## Sc3B4C [C2/m]
r2SCAN results
remark: the magnetic order is undecided
maximum magnetic moment on an individual atom: 0.06 μB
volume magnetization μ0M: 0.02 T
absolute spin polarisation at the Fermi level: 1 %

## MnRhZrO5 [No. 9]
r2SCAN+U results
total magnetic moment per atom: 0.00 μB per atom